Simulation summary

β-trisilicon tetranitride, Hf_Si-O_N pair, charge 0, spin 1/2, on the N site with 3 Si at a mean 1.73 Å, about Cs symmetry, nucleus: Si with 4 N at 1.73 to 1.74 Å, 4.64 Å from the atom with the most spin by HSE06 (remark: this charge is never the stable one; the isotropic part lacks core polarization) => principal ²⁹Si hyperfine value (smallest in size) -40.8 MHz, principal ²⁹Si hyperfine value (middle in size) -40.9 MHz, principal ²⁹Si hyperfine value (largest in size) -48.3 MHz
a free-standing (001) film of 6 cation layers cut from monoclinic (P21/c) HfO2, 2×1 cell, bare, doped with 1 Ta for Hf and 1 N for O per 53 Å² cell, dopants in the middle layers by PBEsol on r²SCAN+rVV10 geometries (remark: not checked against measurements) => solution energy (taking up monoclinic TaON and giving off monoclinic HfO2) 0.541 eV per Ta, magnitude of the change on doping in the vacuum-level step 0.20 eV